1. MgHg3S4 (P-43m), Al on Mg's site: r2SCAN+rVV10 with HSE06 band edges (remark: further charges may be stable) charge-state transition level (+/0) referenced to the VBM 1.36 eV, charge-state transition level (+/0) under the CBM 0.01 eV
2. cubic Laves phase SrPd2(100) slab, outermost layer half a plane of Pd, subsurface Sr: r²SCAN surface formation energy 1.10 J m-2
3. wurtzite beryllium monoxide (P63mc, #186), fluorine–fluorine defect pair (F_O–F_O): HSE pair binding energy for EF at the VBM (positive means attraction) -0.72 eV, pair binding energy for EF at midgap (positive means attraction) -0.72 eV, pair binding energy for neutral pair from neutral constituents (positive means attraction) 2.27 eV
4. monoclinic Ba6RhIn intermetallic (C2/m, #12): r2SCAN+rVV10 energy of exfoliation 35.2 meV/Å², exfoliation energy E_exf 281 meV atom⁻¹, monolayer density of states at the Fermi level 1.04 per eV per atom, Φ_monolayer 2.21 eV, layer thickness between outermost atomic planes 4.18 angstrom
5. Ge5Se6 (C2/m), (001) surface, ending in half a plane of Ge over 3 Se: r²SCAN isotropic surface stress f (tensile positive) 0.5 N/m
6. B-ditantalum pentoxide, interstitial aluminum atom (Al_i), in the growth that favours it most: r2SCAN with HSE06 band edges (remark: further charges may be stable) formation energy E_f of the defect with charge +3 for a Fermi level at the top of the valence band -10.74 eV, formation energy E_f of the defect with charge +2 for a Fermi level at the top of the valence band -6.75 eV
7. orthorhombic Sc5As4Se(001) slab (Immm, #71), outermost layer half a plane of ScSe, subsurface As: r²SCAN vacuum work function 3.12 eV
8. orthorhombic uranyl dichloride (Pnma, #62), fluorine at the oxygen position (F_O), site 4c at 0.3 0.25 0.94: r2SCAN with HSE06 band edges (remark: further charges may be stable) no. of unpaired electrons for defect charge +1 0.00, no. of unpaired electrons for defect charge 0 1
9. Sr5As2OS (P4/mmm), (001) surface, ending in Sr over As, from the bulk band edges: r2SCAN+rVV10 conduction band minimum below the vacuum level 1.78 eV
10. tetragonal erbium platinum silicide ErPt2Si2 (P4/nmm, #129), neutral missing erbium atom (v_Er), Er-rich: r²SCAN defect formation energy without geometry optimisation 4.34 eV, change in the non-4f part of the net moment 0.0 μ_B
11. CdSnAsP (R3m), (10-11) surface, ending in half a plane of As over Sn and, on the other side, ending in half a plane of As over Cd: r2SCAN+rVV10 mean surface energy γ 0.89 J m-2, average isotropic surface stress (positive = tensile) 1.1 N/m
12. cubic boron nitride (F-43m, #216), diffusion of interstitial indium, zinc-blende, q = +3: HSE (remark: In r2SCAN a form with the displaced host atom further from the guest, or the host further rearranged, lies up to 0.3 eV below the lowest compact form) 3D migration barrier 4.91 eV
13. low quartz (silicon(IV) oxide), oxygen–carbon defect pair (O_i–C_Si): HSE (remark: C_Si–O_i(-2) is lower with its parts further apart) charge-state transition level (0/2−) referenced to the VBM 4.81 eV, charge-state transition level (0/2−) under the CBM 2.97 eV
14. tungstenite (tungsten(IV) sulfide) (P63/mmc, #194), tantalum at the tungsten position (Ta_W): r2SCAN+rVV10 with HSE06 band edges charge-state transition level (0/−) referenced to the VBM 0.10 eV, charge-state transition level (0/−) under the CBM 1.56 eV
15. cubic perovskite strontium metasilicate, phosphorus at the silicon position (P_Si): HSE charge-state transition level (+/−) referenced to the VBM 3.63 eV, charge-state transition level (+/−) under the CBM 1.09 eV
16. corundum (aluminum(III) oxide), zinc–fluorine defect pair (Zn_Al–F_O): PBE0 charge-state transition level (+/0) referenced to the VBM 0.93 eV, charge-state transition level (0/2−) referenced to the VBM 7.89 eV
17. rhombohedral lanthanum aluminium oxide (R-3c, #167), diffusion of interstitial phosphorus, rhombohedral, q = -1: HSE (remark: r2SCAN's barrier changed by -0.32 eV from the smaller supercell to the larger, so it may not be converged in the cell's size) 3D migration barrier 1.09 eV
18. monoclinic barium lanthanum tantalum oxide Ba2LaTaO6 (C2/m, #12), yttrium at the barium position (Y_Ba): r2SCAN with HSE06 band edges (remark: further charges may be stable) full width at half maximum of the emission band at room temperature for hole capture at charge 0 0.65 eV
19. tetragonal iron copper antimonide FeCuSb(001) slab (P4/nmm, #129), outermost layer Sb, subsurface Cu: r²SCAN vacuum work function 4.70 eV
20. tetragonal europium dicarbide(101) slab (I4/mmm, #139), outermost layer half a plane of C, subsurface half a plane of C and Eu: r²SCAN Eu magnetic moment (topmost sites, within atomic spheres) 6.54 μ_B
21. rhombohedral lithium metatantalate (R3c, #161), diffusion of interstitial palladium, rhombohedral, q = 0: HSE (remark: In r2SCAN a form with the displaced host atom further from the guest, or the host further rearranged, lies up to 0.4 eV below the lowest compact form) migration barrier in the (0 0 1) plane 0.50 eV
22. Y2Mo1.25Ti0.75O7 (I41/a, #88), substitutionally disordered alloy: r2SCAN+U mean first-shell distance R for Mo–O pairs 2.03 angstrom, mean first-shell distance R for Ti–O pairs 1.97 angstrom
23. cubic calcium indium oxide (Fd-3m, #227), nickel at the indium position (Ni_In): HSE charge-state transition level (+/0) referenced to the VBM 1.27 eV, charge-state transition level (+/0) under the CBM 2.30 eV, charge-state transition level (0/−) referenced to the VBM 1.77 eV, charge-state transition level (0/−) under the CBM 1.79 eV
24. HfZrO4 (Pc), N on O's site next to a vacancy of O, an ordered alloy: PBE0 (remark: a level of N_O–v_O may be missing) pair binding energy for N_O^• + v_O^•• -> (N_O–v_O)^••• (positive means attraction) 0.69 eV, pair binding energy for N_O′ + v_O^•• -> (N_O–v_O)^• (positive means attraction) 0.68 eV, pair binding energy for N_O′ + v_O^• -> (N_O–v_O)^× (positive means attraction) 0.39 eV, pair binding energy for N_O′ + v_O^× -> (N_O–v_O)′ (positive means attraction) 0.16 eV, pair binding energy for N_O′ + v_O′ -> (N_O–v_O)′′ (positive means attraction) -0.06 eV, pair binding energy for N_O′ + v_O′′ -> (N_O–v_O)′′′ (positive means attraction) -0.12 eV